| Formula | Symmetry | System | Theory | Remark | Result | lab value |
|---|---|---|---|---|---|---|
| NiAu2CuSn2 | Immm | +1.5% uniaxial strain along [001] | vdW-DF2 | - | DOS within ~0.2 eV of EF 0.550 states/eV per atom | - |
| ScFeCo2C | P4/mmm | - | DFT (r2SCAN) | doubtful | volume per atom 11.0 Å³ per atom | - |
| LiCuHfBr6 | R3 | +0.75% shear strain between [1-100] and [0001] | rVV10 | - | calculated smallest direct gap 1.935 eV | - |
| yttrium oxyselenide | P-3m1 | -3% uniaxial strain along [11-20] | PET-OMAD-S (machine-learned potential) | - | volume per atom 16.6 Å³ per atom | - |
| YRu2P2 | I4/mmm | - | DFT (r2SCAN) | - | cell length a 4.032 Å; cell parameter along the c axis 9.567 Å; ρ_calc 7.537 g/cm³; average nearest-neighbour interatomic distance 2.490 Å; shortest P nearest-neighbour distance 2.339 Å; largest P–ligand distance in the first coordination shell 2.413 Å | - |
| CuAlGaS3Br | Cm | +3% shear strain between [001] and [010] | HISS | - | calculated smallest direct gap 3.058 eV | - |
| t-zirconia | - | at 15 GPa | DD-RSH-CAM | - | calculated smallest direct gap 6.822 eV | ZrO2 (tetragonal, P42/nmc): smallest direct gap 5.87 eV (film, nanostructure, 5 nm layers in Al2O3 nanolaminate, Al2O3 absorption subtracted, optical transmission and reflection) |
| Li2MgBr4 | Cmmm | +1.5% shear strain between [100] and [001] | DFT (PBEsol) | - | ΔE vs. the undeformed cell 0.187 meV per atom; shear stress 0.174 GPa | - |